According to r²SCAN on HSE06 geometries, O_{i}-S_{Si} in c-silicon (charge +1, spin 1/2, about C1 symmetry, nucleus: O with 2 Si at 1.60 to 1.64 Å, part of the defect, 3.88 Å from the atom with the most spin) (remark: in a test radical the isotropic part was over 25% off the all-electron value) has a Fermi contact hyperfine coupling a_iso of ¹⁷O of -0.39 MHz and an anisotropic ¹⁷O hyperfine coupling constant b (A∥ = a + 2b) of -0.55 MHz.

At the PBE0-D4//rev-vdW-DF2 level, bulk solid Re(CO)5Br (molecular solid, orthorhombic Pnma, 4 formula units per unit cell) (remark: the same calculation in rev-vdW-DF2 missed its lab check on differences between like compounds) shows a sublimation energy excluding zero-point and thermal contributions of 99.0 kJ/mol, a subl. enthalpy (298 K) of 94.2 kJ/mol and a D4 vdW part of the vibrationless sublimation energy of 92.1 kJ/mol.

According to LAK on r²SCAN geometries, an O atom (bonded to 4 In; to 3 In without the defect; 3.85 Å from the defect) at interstitial H (charge +1; as a hydroxyl; nearest metals In at 2.5 Å, In at 2.7 Å, Zn at 2.7 Å, In at 2.9 Å and In at 3.1 Å) in amorphous oxide with a metal composition of In:Ga:Zn = 10:1:1 (remark: such values missed their lab check; a learned potential made the glass) has a C_Q(¹⁷O) of 4.18 MHz.

According to optB88-vdW//rev-vdW-DF2, the dissociation of adsorbed CH2CHCH2 into adsorbed CH2CCH2 and H on Ir(111) (remark: not checked against measurements) has a ΔE_rxn (species adsorbed separately) of 0.02 eV.